Compound	System	Theory	Remark	d_min(Ru-Al) at the Ru solute [Å]	d_min(Ru-Sc) at the Ru solute [Å]	Bader charge of the Ru solute [e]	Atomic volume of the Ru solute (Voronoi) [Å^3]
Ru in place of Al at the Al3Sc(111)/AlN(000-1) (wurtzite, N-terminated) coincidence interface	most stable site, solute coverage 1 atom per 1.16 nm², 4:13 coincidence cell, 13.9° rotation, AlN strained 3.2% and 3.2%	DFT-r2SCAN	an idealized interface, with no sites tried inside the AlN	2.43	2.73	-4.30	14.0